Calculated properties

Within GAM, neutral H<sub>i</sub> in MgK<sub>2</sub>C<sub>2</sub>O<sub>6</sub> [R-3m] (calculated in a cell of 33 atoms) is found to have a total spin moment per cell of 1 μB and a maximum site-projected spin moment of 0.339 μB.
A neutral Br vacancy (next to 1 Cu) in CuZrBr6 [C2] (32-atom cell) was studied in BEEF-vdW, where its total spin moment per cell equals 2.999 μB and its maximum site-projected spin moment equals 0.400 μB.
Pd<sub>Ir</sub> in IrKCs<sub>2</sub>Br<sub>6</sub> [Fm-3m] (sublattice concentration 1/4) was studied in LDA, where its total spin moment per cell equals 1.004 μB and its maximum site-projected spin moment equals 0.442 μB.
Within HSE06, Te<sub>Cl</sub> (next to 6 Cs) in Ag<sub>2</sub>Cs<sub>3</sub>Cl<sub>3</sub>Br<sub>2</sub> [Fmmm] (sublattice concentration 1/9) is found to have a total spin moment per cell of 1 μB and a maximum site-projected spin moment of 0.840 μB.
Sb<sub>S</sub> (next to 1 Ag, 1 Ge and 2 Rh) in RhAgGeS<sub>4</sub> [Imma] (sublattice concentration 1/16) was studied in MS0 (remark: doubtful), where its total spin moment per cell equals 0.240 μB and its maximum site-projected spin moment equals 0.027 μB.
Pt substituting for Bi (site 2 of 2) in BiTaO4 [P-1] (1 in 4) was studied in LDA, where its total spin moment per cell equals 0.998 μB and its maximum site-projected spin moment equals 0.468 μB.
Neutral v<sub>V</sub> in MoV<sub>2</sub>TiO<sub>10</sub> [P4] (calculated in a cell of 28 atoms) was studied in LDA, where its total spin moment per cell equals 1 μB.
Within PBEsol+U, Cd substituting for La in delafossite LaCuO2 [R-3m] (1 in 8) is found to have a total spin moment per cell of 1 μB and a maximum site-projected spin moment of 0.078 μB.
Within vdW-DF, neutral V<sub>Br</sub> (site 2 of 3) in ordered K<sub>0.4</sub>Li<sub>0.6</sub>Br [C2/m] (calculated in a cell of 30 atoms) is found to have a total spin moment per cell of 1 μB and a maximum site-projected spin moment of 0.300 μB.
Pb substituting for In (site 1 of 4) in In4Ga4Se7Te [Pm] (1 in 8) was studied in GAM (remark: doubtful), where its total spin moment per cell equals 0.185 μB and its maximum site-projected spin moment equals 0.030 μB.
Within HSEsol, Pb<sub>Ti</sub> (site 2 of 4) in Cr<sub>3</sub>Ti<sub>4</sub>N<sub>7</sub> [I4mm] (25% Pb doping) (remark: not the ground state) is found to have a total spin moment per cell of 7.785 μB and a maximum site-projected spin moment of 2.488 μB.
Mg5CrSi6O18 [Ima2] (far pair) was studied in r2SCAN, where its total spin moment per cell equals 8 μB, its maximum site-projected spin moment equals 3.305 μB and its defect pairing energy (negative when pairing is favourable) equals -0.025 eV.
A neutral Hf vacancy (site 1 of 2) in Hf3Ni4As4 [Fmm2] (33-atom cell) was studied in PBEsol (remark: doubtful), where its total spin moment per cell equals 0.127 μB and its maximum site-projected spin moment equals 0.028 μB.
H<sub>O</sub> (site 2 of 4) in TiYSi<sub>2</sub>O<sub>7</sub> [C2] (14.3% H doping) was studied in mBJ, where its total spin moment per cell equals 2 μB and its maximum site-projected spin moment equals 1.672 μB.
Within r2SCAN, neutral Se<sub>Ag</sub> (site 1 of 2) in TaAg<sub>3</sub>Se<sub>2</sub>Te<sub>2</sub> [Cmm2] (calculated in a cell of 32 atoms) is found to have a total spin moment per cell of 1 μB and a maximum site-projected spin moment of 0.207 μB.
Te<sub>Al</sub> (site 1 of 2) in Al<sub>4</sub>SrO<sub>7</sub> [C2/c] (sublattice concentration 1/8) was studied in BEEF-vdW, where its total spin moment per cell equals 1 μB and its maximum site-projected spin moment equals 0.358 μB.
In substituting for Ge in orthorhombic MgGeN2 [Pna21] (1 in 8) was studied in r2SCAN, where its total spin moment per cell equals 0.948 μB and its maximum site-projected spin moment equals 0.203 μB.
Fe<sub>Co</sub> in CuCoO<sub>3</sub> [R-3] (sublattice concentration 1/8) was studied in r2SCAN+rVV10 (remark: doubtful: the cells may be in different spin or electronic states, so their differences needn't come from the stated change), where its total spin moment per cell equals 17 μB.
Sb<sub>S</sub> in GaSF [Pnnm] (sublattice concentration 1/8) was studied in vdW-DF2 (remark: doubtful: the moment doesn't fit the electron count, so bands are partly filled on this k-mesh), where its total spin moment per cell equals 0.771 μB and its maximum site-projected spin moment equals 0.248 μB.
Cd<sub>Sc</sub> (site 2 of 2) in GaInScN<sub>3</sub> [P3m1] (sublattice concentration 1/6) was studied in r2SCAN (remark: doubtful), where its total spin moment per cell equals 0.428 μB and its maximum site-projected spin moment equals 0.100 μB.
Neutral V<sub>Al</sub> in AlNaP<sub>2</sub>S<sub>6</sub> [Fdd2] (calculated in a cell of 40 atoms) was studied in PBEsol, where its total spin moment per cell equals 1 μB and its maximum site-projected spin moment equals 0.151 μB.
H<sub>O</sub> (site 2 of 3) in WBa<sub>2</sub>O<sub>3</sub>F<sub>4</sub> [Cc] (sublattice concentration 1/12) was studied in WC, where its total spin moment per cell equals 1 μB and its maximum site-projected spin moment equals 0.662 μB.
Within PBEsol, neutral Zn<sub>Te</sub> (site 2 of 4) in Zn<sub>5</sub>HgTe<sub>6</sub> [R3] (calculated in a cell of 24 atoms) (remark: doubtful: the moment doesn't fit the electron count, so bands are partly filled on this k-mesh) is found to have a total spin moment per cell of 0.518 μB and a maximum site-projected spin moment of 0.077 μB.
Within PBEsol, Ni substituting for B in Ca3BPO3 [P63/mmc] (1 in 6) is found to have a total spin moment per cell of 1 μB and a maximum site-projected spin moment of 0.830 μB.
P<sub>O</sub> (site 2 of 4) in hexagonal Al<sub>2</sub>SrO<sub>4</sub> [P6<sub>3</sub>] (sublattice concentration 1/24) was studied in vdW-DF-cx, where its total spin moment per cell equals 1 μB and its maximum site-projected spin moment equals 0.680 μB.
A neutral F interstitial in elpasolite-type K2LiFeF6 [Fm-3m] (30-atom cell) was studied in PBEsol, where its total spin moment per cell equals 14 μB and its maximum site-projected spin moment equals 3.903 μB.
Within PBEsol, neutral V<sub>Zn</sub> (site 2 of 2) in ZnHgMgS<sub>3</sub> [P3m1] (calculated in a cell of 48 atoms) (remark: doubtful: the moment doesn't fit the electron count, so bands are partly filled on this k-mesh) is found to have a total spin moment per cell of 1.373 μB and a maximum site-projected spin moment of 0.198 μB.
Ir substituting for Ta in M-type GdTaO4 [C2/c] (1 in 4) was studied in r2SCAN, where its total spin moment per cell equals 30 μB and its maximum site-projected spin moment equals 6.940 μB.
Mn<sub>Fe</sub> in Ruddlesden-Popper Fe<sub>2</sub>Sr<sub>3</sub>O<sub>6</sub> (sublattice concentration 1/8) was studied in HSE06 (remark: not the ground state), where its total spin moment per cell equals 39 μB and its maximum site-projected spin moment equals 3.995 μB.
Neutral V<sub>Sr</sub> in CuSrF<sub>4</sub> [I4/mcm] (calculated in a cell of 24 atoms) was studied in AM05, where its total spin moment per cell equals 2 μB and its maximum site-projected spin moment equals 0.365 μB.
Neutral V<sub>Mg</sub> in Ag<sub>2</sub>MgSiS<sub>4</sub> [I-42m] (calculated in a cell of 32 atoms) was studied in LDA, where its total spin moment per cell equals 0.000 μB and its maximum site-projected spin moment equals 0.000 μB.
Within PBEsol, neutral V<sub>Se</sub> (site 4 of 4) in Cr<sub>5</sub>KSe<sub>8</sub> [C2/m] (calculated in a cell of 28 atoms) (remark: doubtful: it relaxed to a cell whose proportions differ from the given one's by over 8%) is found to have a total spin moment per cell of 31.91 μB and a maximum site-projected spin moment of 3.283 μB.